With harmonic transition-state theory on r2SCAN+rVV10//rev-vdW-DF2, we obtain for the reaction Ni(dmap)* + H* → Ni* + Hdmap* on Ni/Si-terminated NiSi(111) (Hdmap: 1-dimethylamino-2-propanol, dmap: 1-dimethylamino-2-propoxide) (remark: the same calculation in rev-vdW-DF2 missed its lab check on barriers; the saddle is only one stage's, and another may be higher; a much lower path may exist; DFT didn't follow the whole path) a log10(kf/s⁻¹) at 200 °C, per site at unit coverages of -14.6, a log10(kf/s⁻¹) at 300 °C, per site at unit coverages of -9.7, a log10(kf/s⁻¹) at 400 °C, per site at unit coverages of -6.2 and a log10 of the reverse reaction rate per site in s⁻¹ at unit coverages and 300 °C of 7.7. Calculations on an In atom (bonded to 5 O; 3.61 Å from the defect) at an O vacancy holding two H (charge 0; as two H on metals; the missing O was bonded to 1 In and 3 Zn; nearest metals Zn at 1.9 Å, Zn at 1.9 Å, In at 2.1 Å, Zn at 2.2 Å and In at 3.6 Å) in amorphous In-Ga-Zn oxide (In:Ga:Zn = 5:1:6) with HSE06 on r2SCAN geometries (remark: such values missed their lab check, which had only other elements; a learned potential made the glass) yield a nuclear quadrupole interaction constant C_Q(¹¹⁵In) of -208 MHz. With DFT (r2SCAN), we obtain for an ordered alloy formed by replacing 1 out of every 4 Ga atoms with Al in GaN (#186) (wurtzite phase, neutral Ga₃AlN₄ cell with P3m1 symmetry, Al ordered in complete (0001) layers) an average lattice constant a (per host unit cell) of 3.166 Å, an average c-axis length normalized to the host unit cell of 5.145 Å and a misfit volume per Al solute atom with respect to the pure host of -2.0 Å3. Calculations on Si₃H₈* dissociation to SiH₃SiH₂* + SiH₃* on Si-terminated TiSi₂ (C54) (111) with rev-vdW-DF2 (remark: not checked against measurements) yield a ΔrE for separately adsorbed species of -0.29 eV. Calculations on acetone adsorbed on amorphous Al₂O₃ film surface with an areal OH density of 7.2/nm² (1.11 nm² periodic slab model) with rev-vdW-DF2//r2SCAN+rVV10 (remark: not checked against measurements; includes a surface proton's move; one patch of a glass that a learned potential made; the slab has a lower form) yield a molecular adsorption energy, E(surface + molecule) − E(surface) − E(molecule) of -1.03 eV. With r2SCAN+rVV10, we obtain for a surface Mo atom (bonded to H and 10 Mo; level with the adsorbate-free surface's top heavy atom) beside reacted Ta(NMe2)5 (split into C8H24N4Ta (on Mo) and C2H6N (on Mo)) on clean Mo(110) surface (surface coverage 0.89 nm⁻²) (remark: other products may be lower) a r(Mo-H) of 2.11 Å, a length of the shortest molybdenum–molybdenum bond of 2.63 Å and a longest Mo–Mo bond length of 3.18 Å. Calculations on the reaction RuO4 → RuO4* (between the inhibitors) at a full inhibitor layer of aniline (bound by aniline → C6H6N* + ½ H2; 5.4 per nm²), less one molecule per cell, on clean Cu(111) surface (1.48 nm² periodic slab model) with r2SCAN+rVV10 (remark: not checked against measurements; the top may be a constrained point on the way into the layer) yield a transition-state energy relative to the separated reactants of 0.17 eV. With B2GP-PLYP-D3(BJ)//ωB97X-D3(BJ), we obtain for the gas-phase dissociation SiEtF2 → SiEtF + F (remark: not checked against measurements) a D_0 of 5.23 eV. With r2SCAN with semicore states, we obtain for an O atom (bonded to 1 In and 3 Zn at 1.95 to 2.10 Å) in a-In–Ga–Zn–O with cation ratio In:Ga:Zn = 2:1:2 (defect-free quenched configuration #4) (remark: such values missed their lab check; a learned potential made the glass) a ¹⁷O quadrupolar coupling constant C_Q of -2.02 MHz. With HISS, we obtain for an O vacancy in amorphous In-Ga-Zn oxide (In:Ga:Zn = 1:1:4) (156-atom sample no. 1) (remark: a learned potential made the glass; not checked against measurements) an activation energy for long-range migration out of the deepest trap site, charge +2 of 1.86 eV. Calculations on a freestanding 0.67 nm thick membrane with (111) surface orientation, made of Ir (#225) (thickness: 3 atomic layers, adsorbate: Cl (ordered, top side only), coverage: 7.8 atoms/nm²) with PBEsol + non-self-consistent spin-orbit coupling on rescaled r2SCAN geometries yield a density of states at the Fermi energy per conductor atom of 1.20 states/(eV atom). With LAK, we obtain for the N_O substitutional defect in an Pt(111)/amorphous ZrO₂/Pt(111) metal-insulator-metal stack (N = 9.9×10¹³ cm⁻², 1.0 Å from the electrode's outermost plane at interface 1, site with 1 Pt and 3 Zr bonds) (remark: one site in one model; the defect moves or rebonds away from this site; run without spin) a defect-induced gain in Bader electrons of the electrode of 0.06 and a nitrogen Bader charge of -0.95 e. With DFT (PBEsol), we obtain for the band of the antisymmetric N-H stretch of hydrogen-bonded NH2 bonded to Si (one mode per cell) at the reacting site before the step N-MoF5* + N2H4 → N-MoF4(NHNH2)* + HF (earlier: MoF6 binds at N-H and loses F as HF; one surface proton had also moved) on β-Si₃N₄(0001) covered with NH₂ (6.0 nm⁻²) and NH (6.0 nm⁻²) (slab model with a cell area of 1.5 nm²) (remark: not checked against measurements; rough, from few k-points) a sum of the two in-plane components of the infrared intensity per cell of 73 km/mol. Calculations on gaseous SiCl3(OAc)⁺ (doublet, cation of: (acetato)trichlorosilane) with ωB97X-D3(BJ) yield a zero-point vibrational energy of 1.567 eV. With r2SCAN+rVV10, we obtain for planar-constrained hexagonal h-AlN with 8.33% of the cations replaced by Ca and 8.33% by Si (in-plane lattice fixed to that of wurtzite (0001) at +3% biaxial strain, one Al₄₀Ca₄Si₄N₄₈ special quasirandom structure) an effective coordination number around Al of 4.0, a mean Al bond length of 1.895 Å, an effective coordination number around Ca of 4.7, a mean Ca bond length of 2.164 Å, an effective coordination number around Si of 4.3 and a mean Si bond length of 1.824 Å. With hybrid DFT (HSE06), we obtain for substitutional beryllium on the carbon site in 4H-SiC (minimum-energy configuration at every charge state) (remark: the same atoms are lower as another defect; the spin is unsure; not checked against measurements) an Ω_rel at q = 0 of 9.2 Å3, a formation energy sensitivity to equibiaxial tensile strain in the (001) plane for the defect with charge 0, ∂E_form/∂ε of -146 meV/% and a dE_f/dε (uniaxial stress ∥ [100], tensile ε > 0, q = 0) of -58 meV/%. Calculations on As-doped wurtzite Al₀.₆₇Sc₀.₃₃N (2.08% anion substitution) (fully relaxed Al₃₂Sc₁₆N₄₇As supercell, one special quasi-random structure) with DFT (LDA) (remark: the same calculation in r2SCAN+rVV10 missed its lab check) yield an electromechanical coupling factor kt² of 22.3 %. With r2SCAN-D4//ωB97X-D3(BJ), we obtain for the gas-phase dissociative electron attachment e⁻ + SnPhCl3 → SnPhCl2 + Cl⁻ (remark: not checked against measurements) a thermodynamic threshold energy at 0 K of 0.09 eV. With scalar-relativistic r2SCAN, we obtain for a pair of neutral Pd and Ag atoms in vacuum (zero of energy at infinitely separated atoms, lowest electronic state obtained) (remark: not checked against measurements) an interaction energy ΔE_int at 0.35 Å of 8489.2 eV, an interaction energy ΔE_int at 0.4 Å of 5823.7 eV, an interaction energy ΔE_int at 0.45 Å of 4173.1 eV, an interaction energy ΔE_int at 0.5 Å of 3090.3 eV, an interaction energy ΔE_int at 0.6 Å of 1763.3 eV and an interaction energy ΔE_int at 0.7 Å of 1007.7 eV. With DFT (r2SCAN), we obtain for a Ga atom (bonded to 4 O; 3.29 Å from the defect) at an O vacancy holding one H (charge -1; as H on metal; the missing O was bonded to 2 In and 1 Ga; nearest metals Ga at 1.8 Å, In at 1.8 Å, In at 2.0 Å, Ga at 3.2 Å and Ga at 3.2 Å) in amorphous In-Ga-Zn oxide (In:Ga:Zn = 1:3:2) (remark: not checked against measurements; a learned potential made the glass; it may ionize in a larger cell; metals trap two of the electrons, and in HSE06 such forms are almost never as stable as charge +1; without the cell's charged background, about 0.2 eV higher per unit of positive charge; with the core hole its sign may differ) a Ga 1s XPS binding energy shift (initial-state approximation) referenced to the mean of all Ga sites in the defect-free film of -0.20 eV and an initial-state contribution to the Ga 1s binding energy shift, referenced to the same atom with no defect present of -0.13 eV. Calculations on AuIn₂ (#225) ((111)-oriented single crystal, current in the (111) plane at 90° to [10-1], completely diffuse boundary scattering at the surfaces) with r2SCAN + a Boltzmann size-effect model (remark: not checked against measurements; its bulk resistivity comes from a calculation that missed its lab check) yield a 295 K resistivity of a 5 nm-thick film of 19.8 μΩ-cm, a 295 K resistivity of a 10 nm-thick film of 13.8 μΩ-cm and a 295 K resistivity of a 20 nm-thick film of 10.6 μΩ-cm. With PBE0-D3(BJ)//ωB97X-D3(BJ), we obtain for the gas-phase dissociation Me2O → CH2OMe + H (parent molecule: dimethyl ether) (remark: not checked against measurements) a D_0 of 3.91 eV. With r2SCAN on r2SCAN+rVV10 geometries, we obtain for a surface Hf atom (bonded to 6 O, and to Cl of the adsorbate; 1.9 Å below the adsorbate-free surface's top heavy atom; one of 2 alike) beside intact adsorbed BCl3 on hydroxylated m-HfO₂(-111) with terminal and bridging OH coverages of 2.3 and 2.3 nm⁻² (surface coverage 0.76 nm⁻²) (remark: a bond of the surface opens) a net Bader charge of the hafnium atom in the ground state of 2.63 e, a net Bader charge of the core-ionized hafnium atom, core-hole charge included of 2.76 e and a range (max − min) of Hf 4f7/2 shifts over like atoms in the initial-state approximation of 0.09 eV. With LC-ωPBE-D3(BJ)/SMD//B3LYP-D4, we obtain for the aqueous cleavage of the Al-N bond of Al(OH)2(H2O)-NHAl(OH)2(H2O) (a cluster model of AlN) by H2O2 (keeping its O-O bond) (3 further explicit waters, etchant at 1 mol/L, a path on which the metal first binds the new group) (remark: this method missed its lab check; includes the metal's uptake of water; the metal may hold too few waters; forms with a further bridge, which can be much lower, were left out) a Gibbs energy ΔG of the post-reactive complex relative to the reactants at infinite separation (25 °C) of -18.6 kJ mol⁻¹.